monoclinic Rb3SeS4 (C2, monoclinic)
functional: r²SCAN+rVV10
mean specific surface energy of the Wulff polyhedron: 0.23 J/m²
flatness of the minimum-surface-energy crystal shape: 1.03

tetragonal MgAs2O6 (P4_2/mnm, tetragonal), face: (0 0 1)
functional: r²SCAN
mean specific surface energy of the Wulff polyhedron: 0.35 J/m²
surface area fraction of the dominant form on the equilibrium crystal shape: 100 %
flatness of the minimum-surface-energy crystal shape: 1
elongation of the Wulff shape: 1.36
degree of sphericity of the equilibrium crystal habit: 0.83
ΔEf (5 nm particle): -1.627 eV per atom

triclinic Cs2GaBTe5 (P-1, triclinic)
functional: r²SCAN+rVV10
mean specific surface energy of the Wulff polyhedron: 0.21 J/m²
surface area fraction of the dominant form on the equilibrium crystal shape: 24 %
flatness of the minimum-surface-energy crystal shape: 1.07
elongation of the Wulff shape: 1.89
degree of sphericity of the equilibrium crystal habit: 0.87
ΔEf (5 nm particle): -0.525 eV per atom

orthorhombic YB3O6 (Ibam, orthorhombic)
functional: r²SCAN
mean specific surface energy of the Wulff polyhedron: 0.79 J/m²
surface area fraction of the dominant form on the equilibrium crystal shape: 31 %
flatness of the minimum-surface-energy crystal shape: 1.12
elongation of the Wulff shape: 1.31
degree of sphericity of the equilibrium crystal habit: 0.89
ΔEf (5 nm particle): -2.902 eV per atom

tetragonal Mg5Cd2NiO8 (P4/mmm, tetragonal), face: (0 0 1)
functional: r²SCAN+U
mean specific surface energy of the Wulff polyhedron: 0.70 J/m²
surface area fraction of the dominant form on the equilibrium crystal shape: 64 %
flatness of the minimum-surface-energy crystal shape: 1.14
elongation of the Wulff shape: 1
degree of sphericity of the equilibrium crystal habit: 0.80
ΔEf (5 nm particle): -2.228 eV per atom

hexagonal Pt (P6_3/mmc, hexagonal)
functional: r²SCAN
mean specific surface energy of the Wulff polyhedron: 1.71 J/m²
surface area fraction of the dominant form on the equilibrium crystal shape: 31 %
flatness of the minimum-surface-energy crystal shape: 1.02
elongation of the Wulff shape: 1
degree of sphericity of the equilibrium crystal habit: 0.94
ΔEf (5 nm particle): 0.243 eV per atom
measured: Pt (Fm-3m): mean surface energy = 2.28 J/m² (solid at melting point)

In5Se7 (R-3)
functional: r²SCAN+rVV10
mean specific surface energy of the Wulff polyhedron: 0.28 J/m²
surface area fraction of the dominant form on the equilibrium crystal shape: 51 %
flatness of the minimum-surface-energy crystal shape: 3.24
elongation of the Wulff shape: 1
ΔEf (5 nm particle): -0.574 eV per atom

tetragonal Nb2CN (I4_1/amd, tetragonal)
functional: r²SCAN
mean specific surface energy of the Wulff polyhedron: 1.46 J/m²
flatness of the minimum-surface-energy crystal shape: 1
elongation of the Wulff shape: 1.06
degree of sphericity of the equilibrium crystal habit: 0.84
ΔEf (5 nm particle): -0.759 eV per atom